Calculated properties

Q: What does DFT-r2SCAN give for InTaSe2 [No. 187]?
A: The mean atomic volume is 24 Å³/atom.

Q: What does r²SCAN+rVV10 give for YTiSi [P4/nmm]?
A: The mean atomic volume is 21 Å³/atom.

Task: estimate the DFT-r2SCAN result for Ga4O2(BO4)(BO3) [No. 31].
Answer: mean atomic volume 11 Å³/atom

Q: What does r²SCANh give for PtSi64 [No. 166]?
A: The mean atomic volume is 20 Å³/atom.